compound	method	remark	electron Schottky barrier [eV]	hole Schottky barrier [eV]
interface between Pt3Zn and AlGaN2(0001)	r2SCAN with HSE06 band edges	this method failed its lab check	2.30	1.89
interface between Ni2In and β-Ga2O3(100)	r2SCAN with HSE06 band edges	this method failed its lab check	-0.08	4.26